{"formula": "In₄CuIr", "sg": "P4/mmm, tetragonal", "xc": "HISS", "density of states N(E) averaged over approximately E_F ± 0.4 eV [states/eV per atom]": 0.351}
{"formula": "Ti₃Nb₂ZrGe₂Si", "sg": "Amm2, orthorhombic", "xc": "DFT-r2SCAN", "theoretical density [g/cc]": 6.541, "avg. NN distance r_NN [Å]": 2.616, "unit cell dimension a [Å]": 3.659, "b-axis lattice constant [Å]": 11.98, "c lattice constant [Å]": 6.878, "mean Zr–neighbor distance (11 nearest neighbors) [Å]": 2.939}
{"formula": "FeCrVSi", "sg": "F4̄3m, cubic", "xc": "SevenNet-0 (machine-learned potential)", "ΔE_f [eV/atom]": -0.5}
{"formula": "MoTa₂S₅Se", "case": "neutral Ta vacancy (V(Ta)) in a sheet, 36-atom supercell", "xc": "DFT-r2SCAN", "remark": "doubtful", "electron affinity χ [eV]": 5.8}
{"formula": "BaMnWO6", "sg": "P312", "case": "(11-20) surface, 5.1 Å film", "xc": "DFT-PBEsol", "γ_surf [J m⁻²]": 0.6}
{"formula": "ordered Cd₀.₄Zn₀.₆Te", "sg": "R3m, rhombohedral", "case": "substitutional As impurity at the Te site (As(Te)) (site 4 of 5), 1 of 20 replaced", "xc": "DFT-PBEsol", "ΔE_sub [eV]": 1.2}
{"formula": "NiAl₁₁Ca₈O₂₆", "sg": "P4̄, tetragonal", "xc": "mTASK", "maximum local spin moment [Bohr magnetons]": 2.108}
{"formula": "K2Ti2O5", "sg": "C2/m", "case": "N substituting for O (next to 1 Ti), 1 in 20", "xc": "r²SCAN+D3(BJ)", "total magnetic moment per cell [Bohr magnetons]": 1, "maximum local spin moment [Bohr magnetons]": 0.639}
{"formula": "SnPb₄Se₂Te₃", "sg": "C2/m, monoclinic", "xc": "DFT-r2SCAN", "ΔE_f [eV/atom]": -0.5}
{"formula": "CdHgSeTe", "sg": "P-4m2", "case": "I substituting for Te (next to 4 Hg), 1 in 8", "xc": "DFT-PBEsol", "ΔE_sub [eV]": 0.0}
{"formula": "15R-SiC", "sg": "R3m, rhombohedral", "case": "substitutional Au impurity at the Si site (Au(Si)) (site 2 of 5), 1 of 20 replaced", "xc": "r²SCAN+rVV10", "total magnetic moment per cell [Bohr magnetons]": 1, "maximum local spin moment [Bohr magnetons]": 0.156}
{"formula": "Ga2TeSe", "sg": "C2/m", "case": "sheet, 1 layer", "xc": "r²SCAN+D3(BJ)", "cleavage energy [J m⁻²]": 0.2}
{"formula": "In₅CoYb", "sg": "P4/mmm, tetragonal", "case": "neutral Yb vacancy (V(Yb)), 28-atom supercell", "xc": "DFT-r2SCAN", "remark": "doubtful: the average over energy may be far from the value at the Fermi level itself, and can even change the other way", "density of states N(E) averaged over approximately E_F ± 0.4 eV [states/eV per atom]": 1.192}
{"formula": "BiGaPt₅", "sg": "P4/mmm, tetragonal", "case": "substitutional Sn impurity at the Bi site (Sn(Bi)), 1 of 4 replaced", "xc": "r²SCAN+SOC", "remark": "doubtful: it includes the strain energy of another functional's geometry", "ΔE_sub [eV]": -1.3}
{"formula": "AsP₅", "sg": "Cm, monoclinic", "case": "two-dimensional (2D) nanosheet, 2 layers thick", "xc": "rev-vdW-DF2", "remark": "doubtful", "VBM depth below vacuum [eV]": 5.0}
{"formula": "InGaSe2", "sg": "Pmma", "case": "sheet, 1 layer", "xc": "HSE12s", "calculated band-gap energy [eV]": 2.5}
{"formula": "(100)-oriented Zn₂Ge₃O₈ surface", "sg": "C2/m, monoclinic", "case": "film thickness 14.4 Å", "xc": "MACE-MPA-0 (machine-learned potential)", "γ_surf [J m⁻²]": 0.6}
{"formula": "Ag₂Ba₂SeTeF₂", "sg": "P4mm, tetragonal", "case": "substitutional Br impurity at the Se site (Br(Se)), 1 of 4 replaced", "xc": "DFT-PBEsol", "ΔE_sub [eV]": 0.5}
{"formula": "(0001)-oriented NiCo surface", "sg": "R3̄m, rhombohedral", "case": "film thickness 8.0 Å", "xc": "vdW-DF-C09", "remark": "doubtful: it includes the strain energy of another functional's geometry", "γ_surf [J m⁻²]": 2.7}
{"formula": "AlGa₂MgCa", "case": "(100)-oriented film, ~11 Å thick, outermost Al replaced by In", "xc": "HISS", "density of states N(E) averaged over approximately E_F ± 0.2 eV [states/eV per atom]": 0.317}
{"formula": "LiUN2", "sg": "I41/amd", "case": "B substituting for N, 1 in 16", "xc": "DFT-PBEsol", "ΔE_sub [eV]": 4.0}
{"formula": "CaIr2In7", "sg": "I4/mmm", "case": "(100) surface, 9.1 Å film", "xc": "MS0", "remark": "doubtful: it includes the strain energy of another functional's geometry", "γ_surf [J m⁻²]": 0.9}
{"formula": "Rb₃As₂", "sg": "C2/c, monoclinic", "case": "neutral H at an interstitial site (Hᵢ), 30-atom supercell", "xc": "DFT-PBEsol", "density of states N(E) averaged over approximately E_F ± 0.4 eV [states/eV per atom]": 0.721}
{"formula": "Ruddlesden-Popper Ni₂K₃F₇", "xc": "PBEsol+DMFT", "remark": "not the ground state", "maximum dynamically screened moment of a d shell in the paramagnetic state [Bohr magnetons]": 1.929, "largest instantaneous d-shell magnetic moment [Bohr magnetons]": 1.946}